Calculated properties

gaseous GeF4, name: germanium tetrafluoride / ωB97M-V//ωB97X-D3(BJ) (remark: not checked against measurements; unsure, as CCSD(T) disagrees) / adiabatic ionization energy (AIE): 14.69 eV
gaseous SbO2, name: antimony dioxide / PBE0-D3(BJ)//ωB97X-D3(BJ) (remark: not checked against measurements; a ground state's spin is unsure) / adiabatic ionization energy (AIE): 9.98 eV